Relaxed structures from a DFT study of Ru(tmm)(CO)3 adsorbed on Ru(10-15) precovered with 2.4 tmm per nm²

They can include metastable forms and reference structures, such as a clean host or a free molecule. Learned potentials proposed many of the starting structures, and made any amorphous part.

A slab (C16H24Ru100), relaxed in rev-vdW-DF2 with the first 50 atoms held:
140
Lattice="14.2115 0 0 -6.4626 11.9131 0 0 0 25" pbc="T T F"
Ru 7.378 0.919 6
Ru 6.086 3.301 6
Ru 4.793 5.684 6
Ru 3.501 8.067 6
Ru 2.208 10.449 6
Ru 0.273 0.148 6.134
Ru -1.02 2.53 6.134
Ru -2.312 4.913 6.134
Ru -3.605 7.296 6.134
Ru -4.897 9.678 6.134
Ru 4.793 1.058 6.803
Ru 3.501 3.441 6.803
Ru 2.208 5.824 6.803
Ru 0.916 8.206 6.803
Ru -0.377 10.589 6.803
Ru 11.899 0.287 6.937
Ru 10.607 2.67 6.937
Ru 9.314 5.053 6.937
Ru 8.022 7.435 6.937
Ru 6.729 9.818 6.937
Ru 2.208 1.198 7.607
Ru 0.916 3.581 7.607
Ru -0.377 5.963 7.607
Ru -1.669 8.346 7.607
Ru -2.962 10.729 7.607
Ru 9.314 0.427 7.741
Ru 8.022 2.81 7.741
Ru 6.729 5.192 7.741
Ru 5.437 7.575 7.741
Ru 4.144 9.957 7.741
Ru -0.377 1.338 8.411
Ru -1.669 3.72 8.411
Ru -2.962 6.103 8.411
Ru -4.254 8.485 8.411
Ru -5.547 10.868 8.411
Ru 6.729 0.567 8.544
Ru 5.437 2.949 8.544
Ru 4.144 5.332 8.544
Ru 2.852 7.714 8.544
Ru 1.559 10.097 8.544
Ru 11.25 1.477 9.214
Ru 9.957 3.86 9.214
Ru 8.665 6.242 9.214
Ru 7.372 8.625 9.214
Ru 6.08 11.008 9.214
Ru 4.144 0.706 9.348
Ru 2.852 3.089 9.348
Ru 1.559 5.471 9.348
Ru 0.267 7.854 9.348
Ru -1.026 10.237 9.348
Ru 8.675 1.616 10.014
Ru 7.376 4.008 10.02
Ru 6.079 6.382 10.022
Ru 4.797 8.764 10.019
Ru 3.499 11.155 10.013
Ru 1.562 0.847 10.121
Ru 0.277 3.233 10.139
Ru -1.022 5.611 10.122
Ru -2.316 8.002 10.129
Ru -3.603 10.372 10.129
Ru 6.077 1.755 10.786
Ru 4.786 4.147 10.773
Ru 3.499 6.519 10.774
Ru 2.197 8.906 10.786
Ru 0.902 11.285 10.782
Ru 13.173 0.973 10.943
Ru 11.877 3.364 10.942
Ru 10.601 5.733 10.932
Ru 9.3 8.128 10.92
Ru 8.002 10.525 10.932
Ru 3.47 1.885 11.639
Ru 2.177 4.266 11.626
Ru 0.887 6.647 11.639
Ru -0.401 9.035 11.607
Ru -1.695 11.418 11.607
Ru 10.574 1.109 11.729
Ru 9.272 3.492 11.732
Ru 8.028 5.905 11.713
Ru 6.742 8.275 11.713
Ru 5.398 10.635 11.732
Ru 0.869 2.039 12.336
Ru -0.401 4.385 12.335
Ru -1.706 6.809 12.318
Ru -4.271 11.541 12.317
Ru -2.99 9.175 12.408
Ru 7.979 1.252 12.467
Ru 6.677 3.576 12.467
Ru 5.402 6.014 12.521
Ru 4.052 8.414 12.466
Ru 2.814 10.772 12.466
Ru 12.581 2.201 13.08
Ru 9.984 6.93 13.125
Ru 8.669 9.358 13.125
Ru 5.463 1.421 13.244
Ru 11.295 4.582 13.161
Ru 1.584 8.569 13.243
Ru 7.413 11.735 13.161
Ru 4.147 3.747 13.255
Ru 2.818 6.2 13.256
Ru 0.292 10.952 13.295
C -2.317 9.55 14.505
C 5.853 6.25 14.634
H 9.012 3.806 14.776
C -1.042 10.234 14.819
H 5.511 10.236 14.763
C 10.092 3.917 14.9
H 6.783 5.712 14.851
H 5.917 7.322 14.855
H -2.314 8.539 14.936
H -3.159 10.115 14.93
C 6.187 11.085 14.892
H 4.533 0.293 15.005
H 0.112 8.405 14.998
C 0.215 9.513 14.998
C -0.949 11.68 15
C -2.132 5.223 15.143
C 4.636 5.594 15.079
C 0.611 0.135 15.151
C 10.643 5.206 15.202
H -1.609 6.18 15.241
C 9.843 6.433 15.187
C 8.166 9.513 15.185
C 7.567 10.851 15.203
H 1.697 0.058 15.257
H 12.171 0.079 15.275
H 10.597 3.025 15.287
C 4.634 4.161 15.29
C 3.438 6.38 15.289
H 8.786 6.285 15.447
H 7.469 8.704 15.444
H 0.184 1.061 15.547
H -1.581 4.367 15.542
H 5.599 3.724 15.573
H 3.604 7.428 15.567
H -3.928 7.269 15.748
H -5.104 9.43 15.746
H 6.201 0.136 15.77
H 0.901 9.88 15.771
H 3.789 3.767 15.874
H 2.647 5.893 15.878

A slab (C16H24Ru100), relaxed in rev-vdW-DF2 with the first 50 atoms held:
140
Lattice="14.2115 0 0 -6.4626 11.9131 0 0 0 25" pbc="T T F"
Ru 7.378 0.919 6
Ru 6.086 3.301 6
Ru 4.793 5.684 6
Ru 3.501 8.067 6
Ru 2.208 10.449 6
Ru 0.273 0.148 6.134
Ru -1.02 2.53 6.134
Ru -2.312 4.913 6.134
Ru -3.605 7.296 6.134
Ru -4.897 9.678 6.134
Ru 4.793 1.058 6.803
Ru 3.501 3.441 6.803
Ru 2.208 5.824 6.803
Ru 0.916 8.206 6.803
Ru -0.377 10.589 6.803
Ru 11.899 0.287 6.937
Ru 10.607 2.67 6.937
Ru 9.314 5.053 6.937
Ru 8.022 7.435 6.937
Ru 6.729 9.818 6.937
Ru 2.208 1.198 7.607
Ru 0.916 3.581 7.607
Ru -0.377 5.963 7.607
Ru -1.669 8.346 7.607
Ru -2.962 10.729 7.607
Ru 9.314 0.427 7.741
Ru 8.022 2.81 7.741
Ru 6.729 5.192 7.741
Ru 5.437 7.575 7.741
Ru 4.144 9.957 7.741
Ru -0.377 1.338 8.411
Ru -1.669 3.72 8.411
Ru -2.962 6.103 8.411
Ru -4.254 8.485 8.411
Ru -5.547 10.868 8.411
Ru 6.729 0.567 8.544
Ru 5.437 2.949 8.544
Ru 4.144 5.332 8.544
Ru 2.852 7.714 8.544
Ru 1.559 10.097 8.544
Ru 11.25 1.477 9.214
Ru 9.957 3.86 9.214
Ru 8.665 6.242 9.214
Ru 7.372 8.625 9.214
Ru 6.08 11.008 9.214
Ru 4.144 0.706 9.348
Ru 2.852 3.089 9.348
Ru 1.559 5.471 9.348
Ru 0.267 7.854 9.348
Ru -1.026 10.237 9.348
Ru 8.669 1.615 10.011
Ru 7.374 4.006 10.015
Ru 6.079 6.378 10.023
Ru 4.806 8.775 10.024
Ru 3.514 11.156 10.026
Ru 1.566 0.849 10.124
Ru 0.268 3.235 10.131
Ru -1.024 5.609 10.124
Ru -2.316 8.001 10.131
Ru -3.609 10.372 10.121
Ru 6.08 1.754 10.786
Ru 4.786 4.144 10.772
Ru 3.497 6.513 10.791
Ru 2.189 8.901 10.79
Ru 0.9 11.287 10.798
Ru 13.168 0.981 10.945
Ru 11.878 3.358 10.947
Ru 10.598 5.735 10.933
Ru 9.293 8.139 10.924
Ru 8.006 10.507 10.944
Ru 3.471 1.884 11.643
Ru 2.172 4.267 11.621
Ru 0.883 6.643 11.639
Ru -0.401 9.033 11.606
Ru -1.698 11.414 11.606
Ru 10.575 1.134 11.706
Ru 9.269 3.491 11.729
Ru 8.024 5.9 11.711
Ru 6.743 8.254 11.703
Ru 5.367 10.618 11.811
Ru 0.882 2.027 12.34
Ru -0.405 4.374 12.341
Ru -1.712 6.801 12.322
Ru -4.283 11.559 12.332
Ru -2.991 9.176 12.408
Ru 7.971 1.26 12.47
Ru 6.675 3.575 12.467
Ru 5.403 5.999 12.524
Ru 4.067 8.392 12.468
Ru 2.803 10.791 12.485
Ru 12.618 2.172 13.129
Ru 9.972 6.957 13.115
Ru 8.666 9.389 13.138
Ru 7.419 11.734 13.111
Ru 5.462 1.419 13.243
Ru 11.282 4.576 13.165
Ru 4.137 3.746 13.253
Ru 2.809 6.189 13.262
Ru 1.54 8.549 13.253
Ru 0.271 10.952 13.304
C 4.839 10.327 13.943
H 4.772 9.268 14.322
H 3.912 10.85 14.321
C -2.32 9.503 14.507
C 5.869 6.196 14.642
C 6.041 10.981 14.555
H 8.928 3.912 14.742
C 12.487 0.498 14.849
H 11.473 0.943 14.836
C -1.06 10.215 14.82
C 10.008 3.998 14.883
H 6.78 5.626 14.856
H 5.973 7.259 14.892
H -2.275 8.48 14.903
H 7.078 9.105 14.882
C 7.24 10.201 14.859
H 4.484 0.257 14.992
H 0.122 8.402 15.003
C 0.212 9.513 14.999
H -3.179 10.025 14.959
C -0.992 11.66 15.004
C -2.192 5.249 15.148
C 4.634 5.571 15.082
C 10.582 5.28 15.184
H -1.637 6.188 15.244
C 9.8 6.519 15.186
H 10.482 3.109 15.309
C 4.605 4.139 15.296
C 3.449 6.38 15.286
H 8.743 6.38 15.451
H 5.559 3.684 15.588
H -1.681 4.382 15.578
H 3.634 7.424 15.571
H 13.098 0.831 15.695
H -3.957 7.348 15.748
H 7.847 10.554 15.7
H 6.144 0.127 15.782
H 0.884 9.884 15.784
H 3.745 3.759 15.867
H 2.649 5.912 15.878

A slab (C16H24Ru100), relaxed in rev-vdW-DF2 with the first 50 atoms held:
140
Lattice="14.2115 0 0 -6.4626 11.9131 0 0 0 25" pbc="T T F"
Ru 7.378 0.919 6
Ru 6.086 3.301 6
Ru 4.793 5.684 6
Ru 3.501 8.067 6
Ru 2.208 10.449 6
Ru 0.273 0.148 6.134
Ru -1.02 2.53 6.134
Ru -2.312 4.913 6.134
Ru -3.605 7.296 6.134
Ru -4.897 9.678 6.134
Ru 4.793 1.058 6.803
Ru 3.501 3.441 6.803
Ru 2.208 5.824 6.803
Ru 0.916 8.206 6.803
Ru -0.377 10.589 6.803
Ru 11.899 0.287 6.937
Ru 10.607 2.67 6.937
Ru 9.314 5.053 6.937
Ru 8.022 7.435 6.937
Ru 6.729 9.818 6.937
Ru 2.208 1.198 7.607
Ru 0.916 3.581 7.607
Ru -0.377 5.963 7.607
Ru -1.669 8.346 7.607
Ru -2.962 10.729 7.607
Ru 9.314 0.427 7.741
Ru 8.022 2.81 7.741
Ru 6.729 5.192 7.741
Ru 5.437 7.575 7.741
Ru 4.144 9.957 7.741
Ru -0.377 1.338 8.411
Ru -1.669 3.72 8.411
Ru -2.962 6.103 8.411
Ru -4.254 8.485 8.411
Ru -5.547 10.868 8.411
Ru 6.729 0.567 8.544
Ru 5.437 2.949 8.544
Ru 4.144 5.332 8.544
Ru 2.852 7.714 8.544
Ru 1.559 10.097 8.544
Ru 11.25 1.477 9.214
Ru 9.957 3.86 9.214
Ru 8.665 6.242 9.214
Ru 7.372 8.625 9.214
Ru 6.08 11.008 9.214
Ru 4.144 0.706 9.348
Ru 2.852 3.089 9.348
Ru 1.559 5.471 9.348
Ru 0.267 7.854 9.348
Ru -1.026 10.237 9.348
Ru 8.678 1.621 10.02
Ru 7.378 4.009 10.014
Ru 6.08 6.384 10.024
Ru 4.796 8.763 10.022
Ru 3.5 11.155 10.024
Ru 1.563 0.848 10.115
Ru 0.277 3.235 10.138
Ru -1.017 5.613 10.118
Ru -2.304 8.004 10.124
Ru -3.602 10.38 10.123
Ru 2.198 8.909 10.748
Ru 6.084 1.752 10.779
Ru 4.785 4.146 10.771
Ru 3.494 6.523 10.774
Ru 0.902 11.283 10.791
Ru 13.173 0.971 10.947
Ru 11.879 3.368 10.945
Ru 10.603 5.736 10.943
Ru 9.292 8.124 10.935
Ru 8.001 10.523 10.945
Ru 3.469 1.886 11.645
Ru 2.175 4.268 11.625
Ru 0.897 6.659 11.65
Ru -0.389 9.031 11.631
Ru -1.703 11.402 11.642
Ru 10.58 1.112 11.726
Ru 9.274 3.502 11.732
Ru 8.025 5.902 11.701
Ru 6.731 8.273 11.706
Ru 5.397 10.627 11.735
Ru 0.873 2.042 12.332
Ru -0.396 4.383 12.337
Ru -1.7 6.831 12.319
Ru -3.032 9.157 12.337
Ru -4.256 11.533 12.319
Ru 7.978 1.251 12.465
Ru 6.686 3.586 12.456
Ru 5.409 6.009 12.517
Ru 4.034 8.411 12.474
Ru 2.81 10.76 12.465
Ru 12.586 2.205 13.081
Ru 10.042 6.97 13.138
Ru 8.733 9.382 13.137
Ru 5.468 1.438 13.202
Ru 11.299 4.59 13.162
Ru 7.414 11.732 13.163
Ru 4.15 3.747 13.252
Ru 2.844 6.183 13.263
Ru 1.562 8.551 13.288
Ru 0.28 10.997 13.331
C 5.921 6.206 14.622
H 8.991 3.88 14.774
H 6.849 5.658 14.822
H 5.998 7.275 14.849
H 5.56 10.164 14.759
C 10.075 3.955 14.898
C 6.205 11.037 14.889
H -1.471 9.372 14.992
C -2.111 5.2 15.147
C 4.703 5.557 15.073
C -0.893 10.293 15.1
C 0.594 0.159 15.156
C 10.666 5.225 15.207
H -1.559 6.14 15.243
C 9.903 6.476 15.201
C 8.233 9.533 15.199
C 7.591 10.85 15.206
H 12.157 0.014 15.271
H 1.683 0.118 15.257
H 10.552 3.046 15.281
C 4.684 4.126 15.286
C 3.514 6.356 15.279
C 1.198 11.463 15.316
C 1.241 8.935 15.357
C 0.508 10.209 15.378
H 2.288 11.471 15.413
H -1.588 4.324 15.544
H 8.844 6.363 15.469
H 3.699 7.403 15.54
H 7.566 8.702 15.464
H -1.458 11.157 15.46
H 0.134 1.07 15.551
H 5.646 3.674 15.555
H 7.163 0.447 15.693
H 0.642 8.069 15.684
H -5.028 9.489 15.749
H -3.832 7.3 15.75
H 3.84 3.745 15.88
H 2.721 5.891 15.884
H 2.207 8.973 15.876

A slab (C16H24Ru100), relaxed in rev-vdW-DF2 with the first 50 atoms held:
140
Lattice="14.2115 0 0 -6.4626 11.9131 0 0 0 25" pbc="T T F"
Ru 7.378 0.919 6
Ru 6.086 3.301 6
Ru 4.793 5.684 6
Ru 3.501 8.067 6
Ru 2.208 10.449 6
Ru 0.273 0.148 6.134
Ru -1.02 2.53 6.134
Ru -2.312 4.913 6.134
Ru -3.605 7.296 6.134
Ru -4.897 9.678 6.134
Ru 4.793 1.058 6.803
Ru 3.501 3.441 6.803
Ru 2.208 5.824 6.803
Ru 0.916 8.206 6.803
Ru -0.377 10.589 6.803
Ru 11.899 0.287 6.937
Ru 10.607 2.67 6.937
Ru 9.314 5.053 6.937
Ru 8.022 7.435 6.937
Ru 6.729 9.818 6.937
Ru 2.208 1.198 7.607
Ru 0.916 3.581 7.607
Ru -0.377 5.963 7.607
Ru -1.669 8.346 7.607
Ru -2.962 10.729 7.607
Ru 9.314 0.427 7.741
Ru 8.022 2.81 7.741
Ru 6.729 5.192 7.741
Ru 5.437 7.575 7.741
Ru 4.144 9.957 7.741
Ru -0.377 1.338 8.411
Ru -1.669 3.72 8.411
Ru -2.962 6.103 8.411
Ru -4.254 8.485 8.411
Ru -5.547 10.868 8.411
Ru 6.729 0.567 8.544
Ru 5.437 2.949 8.544
Ru 4.144 5.332 8.544
Ru 2.852 7.714 8.544
Ru 1.559 10.097 8.544
Ru 11.25 1.477 9.214
Ru 9.957 3.86 9.214
Ru 8.665 6.242 9.214
Ru 7.372 8.625 9.214
Ru 6.08 11.008 9.214
Ru 4.144 0.706 9.348
Ru 2.852 3.089 9.348
Ru 1.559 5.471 9.348
Ru 0.267 7.854 9.348
Ru -1.026 10.237 9.348
Ru 8.664 1.614 10.006
Ru 7.374 4.008 10.015
Ru 6.082 6.383 10.023
Ru 4.81 8.782 10.029
Ru 3.512 11.153 10.02
Ru 1.569 0.851 10.123
Ru 0.266 3.23 10.133
Ru -1.019 5.605 10.128
Ru -2.315 8.001 10.129
Ru -3.605 10.371 10.117
Ru 6.08 1.755 10.787
Ru 4.784 4.144 10.773
Ru 3.497 6.512 10.784
Ru 2.189 8.902 10.789
Ru 0.898 11.287 10.792
Ru 13.169 0.981 10.932
Ru 10.598 5.734 10.929
Ru 9.301 8.138 10.929
Ru 8 10.524 10.942
Ru 11.885 3.361 10.965
Ru 3.476 1.888 11.641
Ru 2.173 4.262 11.624
Ru 0.883 6.644 11.638
Ru -0.401 9.034 11.606
Ru -1.692 11.413 11.607
Ru 10.583 1.142 11.689
Ru 9.273 3.491 11.724
Ru 8.023 5.897 11.715
Ru 6.737 8.258 11.73
Ru 5.378 10.631 11.842
Ru 0.87 2.004 12.35
Ru -0.402 4.384 12.349
Ru -1.707 6.799 12.323
Ru -4.271 11.558 12.328
Ru -2.971 9.178 12.403
Ru 7.968 1.266 12.464
Ru 6.677 3.576 12.466
Ru 5.403 6.009 12.52
Ru 4.058 8.373 12.456
Ru 2.821 10.788 12.488
Ru 12.617 2.142 13.127
Ru 9.98 6.965 13.108
Ru 8.674 9.354 13.088
Ru 7.488 11.719 13.119
Ru 5.464 1.419 13.243
Ru 11.262 4.593 13.177
Ru 1.55 8.55 13.248
Ru 4.145 3.754 13.255
Ru 2.808 6.189 13.259
Ru 0.283 10.956 13.301
C 4.717 10.626 13.957
H 3.669 10.993 14.261
H 4.822 9.616 14.409
C -2.28 9.478 14.502
C 5.869 6.258 14.629
C 5.703 11.556 14.582
H 8.853 4.056 14.736
C 11.816 1.05 14.788
H 10.732 1.239 14.803
H 6.794 5.71 14.844
C -1.035 10.213 14.819
C 9.935 4.096 14.883
H 5.955 7.328 14.86
H -2.209 8.45 14.881
H 4.477 0.24 14.978
H 0.172 8.418 15.019
C 0.247 9.531 15.004
H -3.149 9.973 14.964
C -0.99 11.659 14.998
C 4.648 5.611 15.074
C 6.932 11.005 15.084
C -2.223 5.276 15.157
C 10.552 5.355 15.189
C 9.807 6.614 15.193
H 6.975 9.92 15.247
H 10.373 3.194 15.312
C 4.641 4.177 15.287
H -1.636 6.194 15.255
C 3.449 6.399 15.282
H 8.749 6.508 15.469
H 12.335 1.511 15.647
H 5.605 3.738 15.569
H -1.744 4.391 15.589
H 3.617 7.448 15.559
H -3.92 7.436 15.737
H 6.135 0.138 15.778
H 0.915 9.917 15.784
H 7.497 11.593 15.815
H 3.795 3.787 15.871
H 2.662 5.918 15.882

A slab (C23H30O3Ru101), relaxed in rev-vdW-DF2 with the first 50 atoms held:
157
Lattice="14.2115 0 0 -6.4626 11.9131 0 0 0 25" pbc="T T F"
Ru 7.378 0.919 6
Ru 6.086 3.301 6
Ru 4.793 5.684 6
Ru 3.501 8.067 6
Ru 2.208 10.449 6
Ru 0.273 0.148 6.134
Ru -1.02 2.53 6.134
Ru -2.312 4.913 6.134
Ru -3.605 7.296 6.134
Ru -4.897 9.678 6.134
Ru 4.793 1.058 6.803
Ru 3.501 3.441 6.803
Ru 2.208 5.824 6.803
Ru 0.916 8.206 6.803
Ru -0.377 10.589 6.803
Ru 11.899 0.287 6.937
Ru 10.607 2.67 6.937
Ru 9.314 5.053 6.937
Ru 8.022 7.435 6.937
Ru 6.729 9.818 6.937
Ru 2.208 1.198 7.607
Ru 0.916 3.581 7.607
Ru -0.377 5.963 7.607
Ru -1.669 8.346 7.607
Ru -2.962 10.729 7.607
Ru 9.314 0.427 7.741
Ru 8.022 2.81 7.741
Ru 6.729 5.192 7.741
Ru 5.437 7.575 7.741
Ru 4.144 9.957 7.741
Ru -0.377 1.338 8.411
Ru -1.669 3.72 8.411
Ru -2.962 6.103 8.411
Ru -4.254 8.485 8.411
Ru -5.547 10.868 8.411
Ru 6.729 0.567 8.544
Ru 5.437 2.949 8.544
Ru 4.144 5.332 8.544
Ru 2.852 7.714 8.544
Ru 1.559 10.097 8.544
Ru 11.25 1.477 9.214
Ru 9.957 3.86 9.214
Ru 8.665 6.242 9.214
Ru 7.372 8.625 9.214
Ru 6.08 11.008 9.214
Ru 4.144 0.706 9.348
Ru 2.852 3.089 9.348
Ru 1.559 5.471 9.348
Ru 0.267 7.854 9.348
Ru -1.026 10.237 9.348
Ru 8.665 1.621 10.014
Ru 6.094 6.382 10.008
Ru 4.785 8.766 9.99
Ru 3.49 11.148 9.998
Ru 1.561 0.843 10.118
Ru 0.276 3.232 10.138
Ru 7.402 4.028 10.052
Ru -1.019 5.604 10.131
Ru -2.309 7.99 10.131
Ru -3.612 10.381 10.114
Ru 6.063 1.764 10.79
Ru 4.766 4.128 10.804
Ru 3.487 6.525 10.784
Ru 2.188 8.894 10.764
Ru 0.894 11.276 10.793
Ru 13.187 0.982 10.95
Ru 11.89 3.353 10.931
Ru 10.571 5.751 10.947
Ru 9.29 8.13 10.931
Ru 8.006 10.497 10.941
Ru 3.464 1.853 11.626
Ru 2.181 4.272 11.637
Ru 0.9 6.65 11.621
Ru -0.402 9.051 11.612
Ru -1.694 11.408 11.591
Ru 10.575 1.119 11.748
Ru 6.701 8.302 11.684
Ru 5.429 10.639 11.7
Ru 9.275 3.487 11.767
Ru 7.964 5.891 11.845
Ru 0.936 1.986 12.331
Ru -1.689 6.772 12.317
Ru -0.399 4.421 12.388
Ru 4.117 8.413 12.437
Ru -2.978 9.104 12.402
Ru 2.82 10.772 12.434
Ru -4.342 11.488 12.408
Ru 7.931 1.198 12.475
Ru 6.654 3.603 12.46
Ru 5.393 6.028 12.457
Ru 8.634 9.298 13.145
Ru 12.554 2.165 13.195
Ru 11.307 4.607 13.161
Ru 2.877 6.21 13.237
Ru 9.992 6.932 13.15
Ru 7.364 11.735 13.156
Ru 5.506 1.408 13.316
Ru 1.595 8.604 13.302
Ru 0.26 10.975 13.295
Ru 4.07 3.842 13.36
C 10.598 2.028 13.622
C 7.209 5.915 13.892
O 9.828 3.01 13.976
H 6.141 6.267 14.173
Ru 4.476 11.894 14.17
H 7.326 4.918 14.371
H 4.671 9.127 14.435
C -2.64 10.269 14.396
C 0.117 4.824 14.461
C -2.43 8.863 14.537
C -4.007 10.818 14.459
C -1.493 11.213 14.542
H 4.471 0.318 14.582
H 0.081 5.903 14.647
C 8.11 6.884 14.572
H 1.098 4.384 14.657
H 6.611 8.426 14.725
H -1.401 8.52 14.682
C 7.693 8.263 14.793
H -4.718 10.062 14.892
C 6.319 11.506 14.917
H 2.971 1.603 14.951
C -1.028 4.091 14.96
C 3.98 9.837 14.976
C 3.174 2.662 15.089
C 9.301 6.325 15.118
C 2.525 7.729 15.147
H -3.179 8.302 15.103
C 2.623 9.184 15.079
H -4.148 11.722 15.07
C -0.956 2.67 15.203
C -2.251 4.821 15.204
C 1.358 9.882 15.174
H 0.052 2.265 15.346
C 5.695 2.268 15.305
H 9.32 5.242 15.259
H 3.492 7.212 15.284
H 1.436 10.983 15.272
C 4.494 3.121 15.391
C 4.58 4.543 15.434
H 6.625 2.83 15.47
H 2.334 3.237 15.485
H -2.119 5.877 15.463
H -1.043 11.105 15.549
H 5.547 5.001 15.644
H 8.105 8.71 15.71
C 10.144 0.527 15.768
H 11.219 4.303 15.823
H 3.722 5.08 15.848
H 1.717 7.298 15.753
H 0.581 9.435 15.805
H 12.532 2.272 15.92
H 9.835 6.888 15.892
H 5.674 1.396 15.976
H 4.414 9.872 15.995
O 6.84 11.259 15.963
O 9.621 0.876 16.747

A slab (C23H30O3Ru101), relaxed in rev-vdW-DF2 with the first 50 atoms held:
157
Lattice="14.2115 0 0 -6.4626 11.9131 0 0 0 25" pbc="T T F"
Ru 7.378 0.919 6
Ru 6.086 3.301 6
Ru 4.793 5.684 6
Ru 3.501 8.067 6
Ru 2.208 10.449 6
Ru 0.273 0.148 6.134
Ru -1.02 2.53 6.134
Ru -2.312 4.913 6.134
Ru -3.605 7.296 6.134
Ru -4.897 9.678 6.134
Ru 4.793 1.058 6.803
Ru 3.501 3.441 6.803
Ru 2.208 5.824 6.803
Ru 0.916 8.206 6.803
Ru -0.377 10.589 6.803
Ru 11.899 0.287 6.937
Ru 10.607 2.67 6.937
Ru 9.314 5.053 6.937
Ru 8.022 7.435 6.937
Ru 6.729 9.818 6.937
Ru 2.208 1.198 7.607
Ru 0.916 3.581 7.607
Ru -0.377 5.963 7.607
Ru -1.669 8.346 7.607
Ru -2.962 10.729 7.607
Ru 9.314 0.427 7.741
Ru 8.022 2.81 7.741
Ru 6.729 5.192 7.741
Ru 5.437 7.575 7.741
Ru 4.144 9.957 7.741
Ru -0.377 1.338 8.411
Ru -1.669 3.72 8.411
Ru -2.962 6.103 8.411
Ru -4.254 8.485 8.411
Ru -5.547 10.868 8.411
Ru 6.729 0.567 8.544
Ru 5.437 2.949 8.544
Ru 4.144 5.332 8.544
Ru 2.852 7.714 8.544
Ru 1.559 10.097 8.544
Ru 11.25 1.477 9.214
Ru 9.957 3.86 9.214
Ru 8.665 6.242 9.214
Ru 7.372 8.625 9.214
Ru 6.08 11.008 9.214
Ru 4.144 0.706 9.348
Ru 2.852 3.089 9.348
Ru 1.559 5.471 9.348
Ru 0.267 7.854 9.348
Ru -1.026 10.237 9.348
Ru 8.666 1.602 10.022
Ru 7.387 4.01 10.004
Ru 6.1 6.385 10.03
Ru 4.781 8.765 9.996
Ru 3.498 11.145 10.007
Ru 1.565 0.857 10.141
Ru 0.266 3.239 10.128
Ru -1.033 5.613 10.118
Ru -2.314 7.997 10.115
Ru -3.606 10.387 10.15
Ru 6.074 1.738 10.785
Ru 4.768 4.113 10.787
Ru 3.48 6.509 10.795
Ru 2.195 8.911 10.769
Ru 0.916 11.293 10.776
Ru 13.174 0.959 10.924
Ru 11.889 3.384 10.924
Ru 10.585 5.759 10.945
Ru 9.288 8.1 10.955
Ru 7.99 10.515 10.963
Ru 3.452 1.906 11.642
Ru 2.174 4.266 11.608
Ru 0.873 6.658 11.594
Ru -0.397 9.044 11.624
Ru -1.698 11.419 11.642
Ru 10.596 1.139 11.722
Ru 9.325 3.483 11.678
Ru 6.705 8.277 11.727
Ru 5.397 10.669 11.698
Ru 7.961 5.864 11.86
Ru 0.85 2.053 12.329
Ru -4.308 11.59 12.336
Ru 6.704 3.606 12.43
Ru -0.428 4.432 12.392
Ru -1.77 6.829 12.385
Ru -3.029 9.232 12.413
Ru 7.987 1.212 12.471
Ru 5.354 5.966 12.464
Ru 4.105 8.326 12.563
Ru 2.823 10.763 12.613
Ru 12.509 2.201 13.104
Ru 11.234 4.579 13.12
Ru 8.636 9.401 13.146
Ru 9.972 6.952 13.201
Ru 1.548 8.548 13.235
Ru 7.395 11.795 13.217
Ru 5.476 1.363 13.304
Ru 2.792 6.13 13.305
Ru 0.243 10.864 13.286
Ru 4.201 3.796 13.353
C 7.628 5.143 13.89
H 7.393 4.032 14.113
Ru 5.444 10.096 14.135
C 5.01 8.087 14.325
H 6.838 5.727 14.4
C -2.162 7.711 14.418
C 0.13 4.779 14.489
C -2.112 9.181 14.502
C -3.378 9.885 14.498
C 3.333 10.457 14.533
C 8.918 5.377 14.584
H 9.511 3.293 14.722
C 7.341 9.596 14.735
H -3.351 10.952 14.73
C 9.908 4.318 14.753
C 1.361 5.526 14.81
H 0.254 3.754 14.858
C 1.467 6.969 14.937
H -1.308 7.179 14.862
H 0.496 7.49 14.904
C -0.855 9.86 14.857
H -0.753 5.221 14.977
H -3.061 7.339 14.951
H -4.21 9.362 15.01
H 2.505 3.729 15.095
C 2.592 4.827 15.063
C 0.182 0.638 15.203
C 4.302 1.172 15.21
C 6.703 1.464 15.183
H 0.78 1.558 15.221
H 3.291 1.585 15.243
H 7.588 2.105 15.241
C 12.347 2.121 15.2
C 9.043 6.651 15.191
C 12.967 0.809 15.315
C 5.155 3.506 15.333
H 8.142 7.246 15.323
O 5.217 7.375 15.267
C 5.41 2.064 15.358
H -0.175 9.188 15.395
H 11.302 2.143 15.527
H 6.036 4.128 15.512
H -1.032 10.729 15.503
H 4.386 0.161 15.601
H 6.875 0.46 15.585
H -1.285 2.96 15.606
H 10.577 4.478 15.618
O 2.814 10.356 15.604
H 2.137 7.356 15.718
C 5.621 11.603 15.671
H -5.82 11.724 15.749
H 3.267 5.257 15.808
O 7.715 9.394 15.864
H 11.09 0.037 15.965
H 9.768 6.766 16.004
H 4.382 3.768 16.061
H 6.051 10.942 16.439
